Formula; Symmetry; System; Theory; Result
Al2MgTe4; No. 111; -; PBEsol; "GH 15.10 GPa; VRH Young's modulus 39.12 GPa; elastic stiffness constant C11 48.76 GPa; elastic stiffness constant C12 34.85 GPa; elastic stiffness constant C13 21.41 GPa"
BiAgSrBa; No. 216; +3% biaxial strain in the (111) plane; HSE06; "unit cell dimension a 8.379 angstrom; mass per unit volume 6.127 g cm⁻³; mean distance to the closest neighbouring atom 3.495 angstrom; shortest Ag–X distance (X in the first shell) 3.468 angstrom; maximum first-shell Ag–neighbour separation r_max 3.680 angstrom; strain along the (111) plane normal -1.821 %"
W3Te5S; No. 8; -; HSE06; computed Eg 1.28 eV
RuCs2Br5Cl; No. 107; -; LDA; "near-Fermi-level density of states (DOS, window half-width ≈ 0.4 eV) 0.508 states/eV per atom; spin polarization near the Fermi level -74.59 %; maximum local spin moment 1.398 Bohr magnetons"
V2CGe; P63/mmc; -; SG4; formation enthalpy -0.61 eV atom⁻¹
B5N2SbPAs; No. 8; -; BEEF-vdW; volume 10.8 Å³/atom
InB2P3; P3m1; -; r2SCAN+D3(BJ); computed Eg 0.00 eV
Pb3SSeTe; P3m1; -; PBEsol; "mass per unit volume 8.204 g cm⁻³; mean distance to the closest neighbouring atom 3.037 angstrom; unit cell dimension a 4.347 angstrom; unit-cell edge length c 10.64 angstrom; mean first-shell distance at the Pb site 3.078 angstrom"